Within PBE0, As2 Ba3 O1 Zn1 (P4/mmm) (at 2 gigapascals) is found to have a threshold energy for strong absorption (10 per micrometer) of 2.667 eV, a reflectance at 589 nm of 19.27 %, a 589 nm refractive index of 2.557, an extinction coefficient κ (λ = 589 nm) of 0.132, a 193 nm refractive index of 2.041 and an extinction coefficient κ (λ = 193 nm) of 1.669.

Within r2SCAN meta-GGA, Co5 Ge1 (P$\bar{3}$m1) (at 2.5 gigapascals) is found to have a V/N of 11 Å³/atom.

C$_{6}$H$_{8}$N$_{2}$ (P2$_{1}$/c) (at 1.5 gigapascals) was studied in r2SCAN meta-GGA, where its calculated band gap E$_{g}$ equals 2.6 eV.

Within HSE06 hybrid DFT, Co4 Mo3 Sn2 (P$\bar{3}$m1) ([1$\bar{1}$00]–[0001] shear strain: +3.38%) is found to have a density of states N(E) averaged over approximately E$_{F}$ ± 0.2 eV of 0.381 states/eV per atom, a spin polarization near the Fermi level of 32.83 %, a highest spin magnetic moment among all atomic sites of 1.856 Bohr magnetons, a strain energy per atom of 4.010 meV per atom and a shear stress of 2.631 GPa.

Within HSE06 hybrid DFT, Nb1 O6 V1 Zn1 (Cm) (uniaxial strain ∥ [100]: -1%) is found to have a calculated minimum vertical band gap of 4.058 eV, a strain energy per atom of 0.534 meV per atom and an applied uniaxial stress (σ > 0 for tension) of -1.222 GPa.

Within r2SCAN meta-GGA, Ag8 Li1 (P$\bar{3}$m1) (cell parameters taken from Ag$_{8}$Cu) is found to have an average nearest-neighbor distance of 2.829 Å and a Li-site bond length averaged over the 12 nearest neighbours of 2.813 Å.

Within HSE06 hybrid DFT, Ge1 Pb10 Sn3 (R3m) is found to have a calculated band gap E$_{g}$ of 0.0 eV.

Within DFT (PBEsol), In1 S1 Sc2 (R$\bar{3}$m) (uniaxial strain ∥ [1$\bar{1}$00]: -3%) is found to have a V/N of 20 Å³/atom.